Crystal, Symmetry, System, Functional, Remark, Result
IrFe6Si, "R-3m, no. 166", -, r2SCAN, -, bulk modulus K 179 GPa
Ta3TiC3Si, "R3m, no. 160", -, MACE-MPA-0 (machine-learned potential), -, Voigt–Reuss–Hill shear modulus 74.99 GPa; polycrystalline Young's modulus (Hill) 200.9 GPa; elastic constant C11 378.8 GPa; elastic constant C12 136.1 GPa; elastic constant C13 146.2 GPa; elastic constant C33 277.6 GPa
SnHfS4, "P-3m1, no. 164", on the lattice of HfTiS4, r²SCAN+D3(BJ), -, ⟨d_NN⟩ 2.521 Å; average Sn-site bond length (6 nearest neighbors) 2.529 Å
HfNi3Si4, Pm, -, r²SCAN-L, -, calculated band gap 0.00 eV
AlCu14Mn, "P4/mmm, no. 123", -, PBEsol, -, DOS near E_F (about ±0.4 eV) 0.366 states/eV per atom; spin polarization around the Fermi energy -18.38 %; maximum local spin moment 3.642 μB
Fe2YbGe2, "I4/mmm, no. 139", spins ferromagnetic, r²SCAN-L, 4f moments left out, total magnetic moment per atom 0.72 μB/atom
GaCuZn2Se4, "Fmm2, no. 42", -, r2SCAN, -, 50th-percentile optical transition energy 5.358 eV
Rb4F3Br, "Pmmm, no. 47", -, SevenNet-l3i5 (machine-learned potential), -, cell volume per atom 29.4 Å^3/atom